With r²SCAN, we obtain for one I atom captured by the Al monovacancy in nickel monoaluminide (NiAl) in Pm-3m (I adjacent to 8 Ni and 6 Al) a vibrational energy ħω of I in the fixed host (lowest of three modes) of 17 meV, a vibrational energy ħω of I in the fixed host (middle of three modes) of 17 meV and a vibrational energy ħω of I in the fixed host (highest of three modes) of 17 meV.